DFT results

compound, space group, method, remark, result
zinc-blende zinc telluride (110) grown on cubic sodium selenide (111), -, r2SCAN+rVV10, -, work of separation (WoS) 0.197 J/m2; minimum interfacial distance 3.12 Å; dipole-induced potential shift at the interface 0.269 eV
perovskite yttrium scandate (100) grown on monoclinic zirconium triselenide (001), -, r2SCAN+rVV10, -, work of separation (WoS) 0.458 J/m2; minimum interfacial distance 3.18 Å; dipole-induced potential shift at the interface 0.245 eV
Sc3GaN, Pm-3m, r2SCAN meta-GGA, -, modulus of rigidity (G) 95 GPa; elastic modulus (E) 225 GPa
L21 Co₂MnGe(111) deposited on cubic sodium selenide (111), -, r2SCAN+rVV10 with HSE06 band edges, this method failed a lab check: a barrier's change between two metals on one substrate, electron injection barrier 0.368 eV; hole injection barrier 2.58 eV
monoclinic tantalum triselenide (101̄) grown on fcc platinum(111), -, r2SCAN+rVV10, -, work of separation (WoS) 1.06 J/m2; minimum interfacial distance 2.34 Å; work function difference (film minus the substrate) -0.632 eV
antimonene/PtTeSe van der Waals heterostructure, -, HSE06 with r2SCAN's spin-orbit shift, -, calculated energy gap of the bottom layer 1.13 eV; calculated energy gap of the top layer 1.47 eV
orthorhombic SrSn(001) deposited on cubic copper(I) chloride (110), -, r2SCAN+rVV10 with HSE06 band edges, this method failed a lab check: a barrier's change between two metals on one substrate, electron injection barrier 0.956 eV; hole injection barrier 1.41 eV
hexagonal boron nitride (0001)/orthorhombic scandium(III) sulfide (001) interface, -, r2SCAN+rVV10 with HSE06 band edges, -, ΔE_v (film relative to the substrate) -0.839 eV; ΔE_c (film relative to the substrate) 2.75 eV
Pa-3 RuTe2(100) on P4mm BaTiO3(100), -, r2SCAN+rVV10 with HSE06 band edges, -, ΔE_v (film relative to the substrate) 1.54 eV; ΔE_c (film relative to the substrate) -1.04 eV
orthorhombic tin sesquisulfide (101) grown on monoclinic hafnium triselenide (001), -, r2SCAN+rVV10, -, work of separation (WoS) 0.159 J/m2; minimum interfacial distance 3.56 Å; dipole-induced potential shift at the interface -0.213 eV
CdBr2 on BiTeCl, -, HSE06 with r2SCAN's spin-orbit shift, -, calculated energy gap of the bottom layer 1.54 eV; calculated energy gap of the top layer 4.38 eV
lanthanum oxyiodide/germanium diiodide van der Waals heterostructure, -, HSE06 with r2SCAN's spin-orbit shift, -, calculated energy gap of the bottom layer 2.66 eV; calculated energy gap of the top layer 4.50 eV
hexagonal molybdenum disulfide (0001) grown on hexagonal InGaO₃(0001), -, r2SCAN+rVV10, -, work of separation (WoS) 0.297 J/m2; minimum interfacial distance 3.13 Å; dipole-induced potential shift at the interface -0.248 eV
"Pa-3 MgTe2(110) on F-43m BN(110), fit 2", -, r2SCAN+rVV10 with HSE06 band edges, -, ΔE_v (film relative to the substrate) 2.19 eV; ΔE_c (film relative to the substrate) -1.86 eV
Cu₂₇Ag₁₃ (110) surface, P1, r2SCAN meta-GGA, -, surface energy γ 1.36 J/m2
Hf₉W₄B, P6₃/mmc, DFT (PBEsol), -, volume per atom 18.8 A^3/atom